Computed values

HSE gives Ni replacing Ti in half-Heusler PtTiGe (1-in-8 replacement) a computed gap between filled and empty levels of 0.000 eV, a net spin moment of the cell of 2 μB and a largest spin moment on one atom of 1.330 μB. BEEF-vdW predicts that Ga2Ni3MnV2 in Pn-3m (remark: doubtful: it includes the strain energy of another functional's geometry) has an energy of formation of -0.25 eV/atom. PBEsol+SOC gives a (100) slab of Ru2NpSi2 in I4/mmm (slab thickness = 4.1 Å) a work function of 4.56 eV. GGA-PBEsol gives a neutral missing F atom in Zn2SrF6 in P-31m (vs. pure elements, 27 atoms/cell) a defect formation energy of 5.47 eV. PET-MAD-S 1.6 (machine-learned potential) predicts that Ga replacing Si in Zn3CuSc3Si2 in P31m (1-in-6 replacement) has a substitution energy of 0.31 eV. mBEEF predicts that AlGa3P3Sb in R3m (remark: doubtful: it includes the strain energy of another functional's geometry) has an energy of formation of -0.41 eV/atom. HSE predicts that a (110) slab of cesium lead iodide in Cmcm (slab thickness = 9.0 Å) has a surface energy of 0.11 J/m2. MACE-MPA-0 (machine-learned potential) gives ZnSr2P2 in Ibam a shear modulus (Hill average) of 24.84 GPa, a Young's modulus (Hill average) of 63.83 GPa, a highest zone-centre vibration of the computed cell of 254.8 cm⁻¹, a Poisson's ratio (Hill average) of 0.285, a longitudinal speed of sound in a polycrystal of 4.569 km/s and a transverse speed of sound in a polycrystal of 2.505 km/s. HSEsol predicts that neutral interstitial Mo in Mo3WC2 in P2 (periodic cell with 24 atoms) has a density of states within about 0.4 eV of the Fermi level of 0.407 states/eV per atom. r2SCAN+rVV10 predicts that Y replacing Mg in VMgO2 in C2/m (1-in-8 replacement) has a substitution energy of 1.46 eV. r2SCAN+rVV10 predicts that Fe replacing Ni in Al4CuNiRu2 in Cm (1-in-4 replacement) (remark: doubtful: it includes the strain energy of another functional's geometry) has a substitution energy of 1.06 eV. r2SCAN-L gives diplatinum silicide in I4/mmm a density of states within about 0.4 eV of the Fermi level of 0.274 states/eV per atom. TASK gives GdMg3 in Fm-3m (remark: not the ground state) a net moment of 1.89 μB/atom. TASK predicts that an atomically thin sheet of lanthanum iodide in Cmcm (thickness of 2 layers) has an electron affinity of 3.30 eV. rev-vdW-DF2 gives Sb replacing Se (site 3 of 4) in TaZr2HfSe8 in P2/m (1-in-16 replacement) (remark: doubtful) a substitution energy of 1.71 eV. GGA-PBEsol gives F replacing O (site 4 of 4) in gadolinium indate in P63cm (1-in-18 replacement) (remark: doubtful) a net spin moment of the cell of 41.94 μB and a largest spin moment on one atom of 6.863 μB. GGA-PBEsol predicts that a (010) slab of AcCN2F in P21/m (slab thickness = 8.2 Å) has an electron affinity of 1.23 eV. HSE predicts that the (001) surface of Ba2Se3 in P-1 (6.5 Å film) has a computed band gap of 2.52 eV. HSE gives Zn replacing Ag in chalcopyrite silver aluminum selenide (1-in-10 replacement) (remark: doubtful: it includes the strain energy of another functional's geometry) a substitution energy of 1.11 eV. r2SCAN+D3(BJ) gives an atomically thin sheet of ZrHf3SeTe7 in Cm (1-layer-thick film) a work function of 4.82 eV. SevenNet-l3i5 (machine-learned potential) gives PdRbCsH4 in I-4m2 an energy of formation of -0.27 eV/atom. GGA-PBEsol predicts that scheelite-type yttrium arsenate in I41/a has a hole mass (harmonic mean over directions) of 1.743 m_e, a shear modulus (Hill average) of 73.14 GPa, a Young's modulus (Hill average) of 189.8 GPa, an elastic constant C11 of 271.2 GPa, an elastic constant C12 of 129.6 GPa and an elastic constant C13 of 98.49 GPa. HSE gives a neutral missing F atom in HgFr2F6 in Fm-3m (vs. pure elements, 36 atoms/cell) (remark: doubtful: it includes the strain energy of another functional's geometry) a defect formation energy of -0.37 eV. r2SCAN+D3(BJ) gives a neutral K vacancy (7-fold site) in K2CuBr3 in Pnma (48-atom cell) a net spin moment of the cell of 1 μB and a largest spin moment on one atom of 0.125 μB. HSE predicts that GaCdCuS3 in Cm has a computed widest gap near the Fermi level of 1.414 eV and a computed gap between filled and empty levels of 1.414 eV. HSE gives a neutral missing N atom in LaMgNO in Pmc21 (vs. pure elements, 32 atoms/cell) a defect formation energy of 2.47 eV. LDA gives neutral interstitial Ge in Ge5C in P-3m1 (Ge-rich case, periodic cell with 36 atoms) (remark: doubtful: it includes the strain energy of another functional's geometry) a defect formation energy of 0.47 eV. BEEF-vdW gives a (100) slab of iron(II) selenate in Pmn21 (slab thickness = 11.9 Å) (remark: not the ground state) a net moment of 0.67 μB/atom. HSE predicts that AgCuSc2Sr2Te6 in Amm2 has a computed band gap of 1.08 eV. r²SCAN gives Co4Zr3Ge2Si2 in Immm a lattice constant a of 3.776 Å, a lattice constant b of 6.497 Å and a lattice constant c of 12.83 Å. r²SCAN gives Se substituting for S in Y4SnN2S in P-6m2 (1 in 4) a density of states within about 0.4 eV of the Fermi level of 0.321 states/eV per atom. SOGGA gives the (110) surface of TiNb in P4/mmm (12.1 Å film) a surface energy of 2.28 J/m2.